Simulation summary

With r²SCAN, we obtain for Ca8Ge [Fm-3m] a density of 1.75 g/cm³ and a cohesive energy of 2.43 eV/atom.

Calculations on ZnFe2CrO6 [R3] with r2SCAN+U yield a density of 5.42 g/cm³ and an energy above competing phases of 91 meV/atom.

With r²SCAN, we obtain for NaNbO₂ [#187] a density of 5.52 g/cm³ and a cohesive energy of 5.70 eV/atom.

In the lab, ZnV2O6 (C2) shows a density of 4.38 g/cm³ (single crystal, X-ray density). Calculations on brannerite-type ZnV₂O₆ [#12] with r2SCAN+U yield a density of 4.37 g/cm³ and an energy above competing phases of 1 meV/atom.

With r²SCAN, we obtain for RbBiSi₂O₆ [#5] a density of 4.34 g/cm³, an energy above competing phases of 130 meV/atom and a cohesive energy of 5.30 eV/atom.

With PBE, we obtain for K₂Au₂TeS [#189] a density of 5.49 g/cm³, an energy above competing phases of 54 meV/atom, a cohesive energy of 2.90 eV/atom and a states at Fermi level of 0.018 per eV per atom.

Experiment gives Ni3V2O8 (Cmce) a density of 4.86 g/cm³ (powder, X-ray density, X-ray and neutron diffraction). Calculations on Ni₃V₂O₈ [#64] with r2SCAN+rVV10 yield a density of 4.98 g/cm³ and a cohesive energy of 5.65 eV/atom.

With r²SCAN, we obtain for KCuCrF6 [P-1] a density of 3.49 g/cm³, an energy above competing phases of 6 meV/atom and a cohesive energy of 4.20 eV/atom.

Calculations on Ca8Au3 [R-3m] with r²SCAN yield a density of 3.83 g/cm³ and a cohesive energy of 2.90 eV/atom.

Calculations on Hf₂Ge [#140] with r²SCAN yield a density of 12.39 g/cm³, an energy above competing phases of -56 meV/atom, a cohesive energy of 6.25 eV/atom and a states at Fermi level of 0.37 per eV per atom.

With r²SCAN, we obtain for KNb₃O₆ [#189] a density of 4.42 g/cm³, an energy above competing phases of 87 meV/atom and a cohesive energy of 6.32 eV/atom.

With r²SCAN, we obtain for Ti3IrH3 [Pm-3n] a density of 8.11 g/cm³, a cohesive energy of 4.56 eV/atom and a states at Fermi level of 0.369 per eV per atom.